DFT results

We ran GGA-PBE on a germanium dopant on an aluminum site in AlNaSi in No. 129 (1 in 8) and found that its density of states N(E) averaged over approximately EF ± 0.4 eV is 0.168 states/eV per atom.
When a lead dopant on an arsenic site in Sn2NaAs2 in No. 166 (1 in 14) is calculated with GGA-PBEsol, the density of states N(E) averaged over approximately EF ± 0.4 eV is 0.271 states/eV per atom.
When Mo3NbC2N2 in No. 156 (under +1.2% of biaxial strain in the (0001) plane) is calculated with rev-vdW-DF2, the density of states N(E) averaged over approximately EF ± 0.4 eV is 0.310 states/eV per atom.
When a hafnium dopant on a titanium site in L21 InNi2Ti (25% Hf) is calculated with WC, the density of states N(E) averaged over approximately EF ± 0.4 eV is 0.762 states/eV per atom.
When a gallium dopant on an aluminum site in Al2CaSi2 in No. 164 (8.33% Ga) is calculated with RPBE, the density of states N(E) averaged over approximately EF ± 0.4 eV is 0.137 states/eV per atom.
We ran GGA-PBEsol on a neutral Co vacancy in Fe2CoNiB2 in Fmm2 (36-atom cell) and found that its density of states N(E) averaged over approximately EF ± 0.4 eV is 0.906 states/eV per atom, its spin polarisation near the Fermi level is -23.22 %, its net spin magnetisation per cell is 24.98 Bohr magnetons and its maximum atom-resolved spin moment is 1.754 Bohr magnetons.
We ran r²SCAN on a gallium dopant on a silicon site (next to 4 C) in Si2CGe in No. 156 (25% Ga) and found that its density of states N(E) averaged over approximately EF ± 0.4 eV is 0.134 states/eV per atom.
When WMoSi4 in P21/m is calculated with rSCAN, the density of states N(E) averaged over approximately EF ± 0.4 eV is 0.099 states/eV per atom.
When rock-salt ZrC in Fm-3m is calculated with GGA-PBEsol, the density of states N(E) averaged over approximately EF ± 0.4 eV is 0.160 states/eV per atom.
We ran r²SCAN on Pt3CoHf2Si4 in No. 8 and found that its density of states N(E) averaged over approximately EF ± 0.4 eV is 0.480 states/eV per atom.
We ran r²SCAN on a chlorine dopant on a sulfur site in nickel(II) sulfide in No. 164 (1 in 18) and found that its density of states N(E) averaged over approximately EF ± 0.4 eV is 0.743 states/eV per atom.
When a palladium dopant on a nickel site (next to 1 Ge, 6 Ni and 6 Si) in ordered NiGe0.25Si0.75 in No. 146 (25% Pd) is calculated with rSCAN, the density of states N(E) averaged over approximately EF ± 0.4 eV is 0.365 states/eV per atom.
We ran GGA-PBE on a phosphorus dopant on a carbon site (site 3 of 6) in TaSiC2 in No. 156 (1 in 18) and found that its density of states N(E) averaged over approximately EF ± 0.4 eV is 0.326 states/eV per atom.
When a neutral O interstitial in PtSeS in P3m1 (36-atom cell) is calculated with r²SCAN+rVV10, the density of states N(E) averaged over approximately EF ± 0.4 eV is 0.112 states/eV per atom.
We ran GGA-PBE on a gallium dopant on a silicon site in CrB-type calcium monosilicide (6.25% Ga) and found that its density of states N(E) averaged over approximately EF ± 0.4 eV is 0.403 states/eV per atom.
When a neutral Cu-on-Al antisite in PtCuAl4 in I422 (24-atom cell) is calculated with GGA-PBEsol, the density of states N(E) averaged over approximately EF ± 0.4 eV is 0.377 states/eV per atom.